HSE06 on r2SCAN geometries predicts that a Ga atom (bonded to 4 O; 2.56 Å from the defect) at an O vacancy holding two H (charge +2; as one H on metal and a hydroxyl; the missing O was bonded to 3 In and 1 Ga; nearest metals Ga at 1.8 Å, In at 2.3 Å, In at 2.5 Å, In at 2.5 Å and Ga at 3.6 Å) in amorphous In-Ga-Zn-O (In:Ga:Zn = 2:1:2) (remark: such values missed their lab check; a learned potential made the glass) has a ⁷¹Ga quadrupolar coupling constant C_Q of -29.0 MHz.
HSE06 on r2SCAN geometries gives an O atom (bonded to 1 In, 1 Ga and 1 Zn; 2.65 Å from the defect) at an O vacancy holding one H (charge +1; as H on metal; the missing O was bonded to 2 In and 1 Zn; nearest metals In at 1.9 Å, Zn at 2.3 Å, In at 2.6 Å, Ga at 2.9 Å and Ga at 3.3 Å) in amorphous In-Ga-Zn-O (In:Ga:Zn = 3:2:1) (remark: such values missed their lab check; a learned potential made the glass; includes a lasting rearrangement of the glass) a ¹⁷O quadrupolar coupling constant C_Q of 4.55 MHz.
r2SCAN+rVV10 predicts that antipolar orthorhombic (Pbca) Hf0.5Zr0.5O2 with Si on 6.25% of the cation sites (clamped to the polar phase's (001) plane at 0% biaxial strain, in its own lowest orientation, one quasi-random Hf15Zr15Si2O64 cell) (remark: not checked against measurements; the monoclinic phase is strongly distorted) has an E_rel (reference: monoclinic film) of 49.9 meV per formula unit.
LAK on r2SCAN geometries gives an O atom (bonded to 2 In and 1 Ga at 1.81 to 2.22 Å) in amorphous In-Ga-Zn-O (In:Ga:Zn = 2:1:1) (quenched sample no. 4, free of defects) (remark: such values missed their lab check; a learned potential made the glass) a ¹⁷O quadrupolar coupling constant C_Q of 4.40 MHz.